First-principles data

Formula & Symmetry & Theory & Mean atomic volume [Å3/atom] \\
\hline
BaIn2GeTe6 & C2/m & r2SCAN+rVV10 & 38 \\
KPt & Cmcm & PBE & 33 \\
SrCa₄O₅ & I4/m & r2SCAN & 14 \\
Na2Y(CO3)2(OH) & C2/c & r2SCAN & 11 \\